Simulation summary

* CaLaPd2As2 [P-3m1], (11-20) surface, 4.3 Å film: PBEsol E_surf 1.24 J/m²
* RbH2OF [Pnma], (010) surface, 6.2 Å film: BLYP (remark: doubtful: it includes the strain energy of another functional's geometry) E_surf 0.19 J/m²
* monoclinic Ag5F3Br2(100) [C2/m, #12], 5.1 Å thin film: HSEsol+SOC (remark: doubtful: it includes the strain energy of another functional's geometry) E_surf 0.25 J/m²
* hexagonal ZrO [P-62m], (10-10) surface, 16.7 Å film: r2SCAN E_surf 2.47 J/m²
* LiCaAs [Pnma], (001) surface, 3.9 Å film: r2SCAN E_surf 0.77 J/m²
* hexagonal Zr3NiCu2Al3(10-10) [P-62m, #189], 22.5 Å thin film: BEEF-vdW (remark: doubtful: it includes the strain energy of another functional's geometry) E_surf 2.04 J/m²
* hexagonal tin arsenide(10-10) [P63/mmc, #194], 10.3 Å thin film: r2SCAN E_surf 0.54 J/m²
* monoclinic Ga2Si2O7(010) [P21/c, #14], 14.1 Å thin film: BEEF-vdW (remark: doubtful: it includes the strain energy of another functional's geometry) E_surf 0.97 J/m²
* orthorhombic YGe(100) [Pnma, #62], 15.8 Å thin film: optB86b-vdW (remark: doubtful: it includes the strain energy of another functional's geometry) E_surf 1.74 J/m²
* orthorhombic ZrPtGa2(001) [Pnma, #62], 9.8 Å thin film: r2SCAN E_surf 1.90 J/m²
* delta-Al3Ni2(11-20) [P-3m1, #164], 8.0 Å thin film: PET-OMat-S (machine-learned potential) E_surf 1.65 J/m²
* orthorhombic Hf2TiN(010) [Immm, #71], 10.2 Å thin film: r²SCAN+D3(BJ)-ATM E_surf 2.22 J/m²
* orthorhombic gallium(II) sulfide(100) [Pnnm, #58], 10.4 Å thin film: HSE06 (remark: doubtful: it includes the strain energy of another functional's geometry) E_surf 0.15 J/m²
* tetragonal Ti5Ru4Al(110) [P4/mmm, #123], 8.7 Å thin film: PBEsol E_surf 2.51 J/m²
* trigonal YbAl2Ge2(0001) [P-3m1, #164], 6.7 Å thin film: r2SCAN E_surf 0.92 J/m²
* tetragonal HfCuGe2(101) [P4/nmm, #129], 3.5 Å thin film: r²SCAN+SOC (remark: doubtful: it includes the strain energy of another functional's geometry) E_surf 1.50 J/m²
* Gd2S3-type Sc2O3 [Pnma], (100) surface, 5.6 Å film: r²SCAN+rVV10 E_surf 1.07 J/m²
* cubic TiCu2Ga(110) [Fm-3m, #225], 6.3 Å thin film: HSE06 (remark: doubtful: it includes the strain energy of another functional's geometry) E_surf 1.78 J/m²
* orthorhombic CsHg2InSe4(010) [I222, #23], 12.6 Å thin film: SOGGA (remark: doubtful: it includes the strain energy of another functional's geometry) E_surf 0.11 J/m²
* MnFe4PtNi2 [Cm], (010) surface, 6.8 Å film: HSE06 (remark: doubtful: it includes the strain energy of another functional's geometry) E_surf 1.80 J/m²
* monoclinic Au4Cu2Zn3(001) [C2/m, #12], 17.7 Å thin film: PET-OMAD-S (machine-learned potential) E_surf 0.97 J/m²
* CoNi2Zn [R-3m], (11-20) surface, 7.5 Å film: r2SCAN E_surf 2.02 J/m²
* tetragonal Co4NiAl5(101) [P4/mmm, #123], 11.0 Å thin film: PBEsol E_surf 2.92 J/m²
* rhombohedral W2Co3Ni3(10-10) [R32, #155], 9.7 Å thin film: WC (remark: doubtful: it includes the strain energy of another functional's geometry) E_surf 3.31 J/m²